First-principles data

HfNiSi2 in Pmn2_1, (100) surface, 5.7-Å-thick slab by r2SCAN → density of states N(E) averaged over approximately E_F ± 0.2 eV 0.583 states/eV per atom
ScGaAl2P4 in P4/mmm, (110) surface, 12.9-Å-thick slab by LDA → density of states N(E) averaged over approximately E_F ± 0.2 eV 0.356 states/eV per atom
SbSe3 in P4/mmm, (100) surface, 11.6 Å film by PBEsol → density of states N(E) averaged over approximately E_F ± 0.2 eV 0.525 states/eV per atom
W5Mo2 in C2/m, (110) surface, 8.6-Å-thick slab by PBEsol → density of states N(E) averaged over approximately E_F ± 0.2 eV 0.843 states/eV per atom
HfTi3 in P4/mmm, (110) surface, 4.2 Å film by PBE → density of states N(E) averaged over approximately E_F ± 0.2 eV 1.432 states/eV per atom
PdNiSi2 in P2_1, (100) surface, 4.5-Å-thick slab by WC → density of states N(E) averaged over approximately E_F ± 0.2 eV 0.442 states/eV per atom
L12 TiNi3 in Pm-3m, (111) surface, 4.1 Å film by r2SCAN → density of states N(E) averaged over approximately E_F ± 0.2 eV 1.155 states/eV per atom
TiWSi4 in F222, (110) surface, 8.2-Å-thick slab by PBE → density of states N(E) averaged over approximately E_F ± 0.2 eV 0.523 states/eV per atom
α-NbPd3, (100) surface, 3.9-Å-thick slab by r2SCAN → density of states N(E) averaged over approximately E_F ± 0.2 eV 1.118 states/eV per atom
TiCoCuAl in P4mm by PBE → density of states N(E) averaged over approximately E_F ± 0.2 eV 0.696 states/eV per atom, mean Fermi speed 3.003 10⁵ m/s
ZrTiSe4 in P2/m, free-standing 2D crystal, 4-layer-thick film by LDA (remark: doubtful) → density of states N(E) averaged over approximately E_F ± 0.2 eV 0.213 states/eV per atom
Hf3Si2 in P4/mbm, (100) surface, 7.0-Å-thick slab by PBEsol → density of states N(E) averaged over approximately E_F ± 0.2 eV 1.073 states/eV per atom
NiFe in C2/m, (001) surface, 17.0 Å film by PBEsol → density of states N(E) averaged over approximately E_F ± 0.2 eV 0.893 states/eV per atom, spin polarization around the Fermi energy -60.03 %, highest spin moment of any atom 2.875 μ_B
B2 NiAl, (110) surface, 16.4-Å-thick slab by PBE → density of states N(E) averaged over approximately E_F ± 0.2 eV 0.495 states/eV per atom
Cu2Al3 in P-3m1 by PBEsol → density of states N(E) averaged over approximately E_F ± 0.2 eV 0.252 states/eV per atom
HfNi2Si2 in I4/mmm, (100) surface, 3.8-Å-thick slab by PBEsol → density of states N(E) averaged over approximately E_F ± 0.2 eV 0.573 states/eV per atom
TaNb4N5 in I4/m by PBEsol → density of states N(E) averaged over approximately E_F ± 0.2 eV 0.381 states/eV per atom
hcp Ru, (0001) surface, 4.2-Å-thick slab by LDA (VWN) → density of states N(E) averaged over approximately E_F ± 0.2 eV 1.336 states/eV per atom
CaBi2 in Cmcm, (001) surface, 11.3 Å film by AM05 → density of states N(E) averaged over approximately E_F ± 0.2 eV 0.639 states/eV per atom
Ru2CoSn in Fm-3m, (110) surface, 6.5-Å-thick slab by r2SCAN → density of states N(E) averaged over approximately E_F ± 0.2 eV 0.815 states/eV per atom, spin polarization around the Fermi energy -22.06 %, highest spin moment of any atom 2.413 μ_B
YCl in R-3m, sheet, 1 layer by LDA → density of states N(E) averaged over approximately E_F ± 0.2 eV 1.744 states/eV per atom
L12 PdCu3, (111) surface, 6.4-Å-thick slab by PBE (remark: doubtful) → density of states N(E) averaged over approximately E_F ± 0.2 eV 0.361 states/eV per atom
InZrCN in P4/mmm, (110) surface, 4.6 Å film by LDA (remark: doubtful) → density of states N(E) averaged over approximately E_F ± 0.2 eV 0.095 states/eV per atom
Ti2HfCN2 in I4/mmm by r2SCAN → density of states N(E) averaged over approximately E_F ± 0.2 eV 0.364 states/eV per atom
Mg2Sc in P6_3/mmc, (10-10) surface, 11.1-Å-thick slab by AM05 → density of states N(E) averaged over approximately E_F ± 0.2 eV 1.252 states/eV per atom
TaGeSi in P3_212, (0001) surface, 8.9-Å-thick slab by PBEsol → density of states N(E) averaged over approximately E_F ± 0.2 eV 0.703 states/eV per atom
NbMoAs2 in Imm2, (100) surface, 8.3-Å-thick slab by LDA → density of states N(E) averaged over approximately E_F ± 0.2 eV 0.839 states/eV per atom
Mn2NiZn in P4/mmm, (110) surface, 6.1-Å-thick slab by PBE → density of states N(E) averaged over approximately E_F ± 0.2 eV 0.537 states/eV per atom, spin polarization around the Fermi energy -24.73 %, highest spin moment of any atom 3.780 μ_B
WC-type TaC, (11-20) surface, 7.6-Å-thick slab by PBE (remark: doubtful) → density of states N(E) averaged over approximately E_F ± 0.2 eV 0.367 states/eV per atom
B20 NiSi in P2_13 by r2SCAN → density of states N(E) averaged over approximately E_F ± 0.2 eV 0.311 states/eV per atom
HfPtSi2 in Pmc2_1, (010) surface, 20.4-Å-thick slab by PBEsol → density of states N(E) averaged over approximately E_F ± 0.2 eV 0.541 states/eV per atom
LuNi2B2C in I4/mmm, (100) surface, 3.5 Å film by PBE → density of states N(E) averaged over approximately E_F ± 0.2 eV 0.528 states/eV per atom